First-principles data

r2SCAN on HSE06 geometries predicts that the titanium–zirconium complex (Ti_Hf–Zr_Hf) in HfO2 (hafnium oxide) [Pca2_1] (charge -1, spin 1/2, about C1 symmetry, nucleus: O with 2 Hf at 2.01 to 2.10 Å and 1 Ti at 2.11 Å, 2.11 Å from the atom with the most spin) (remark: the electron may be partly the host's own) has a ¹⁷O nuclear quadrupole coupling e²Qq/h of 1.68 MHz and a spin-up minus spin-down electron count in the atom's Voronoi cell of 0.011 electrons.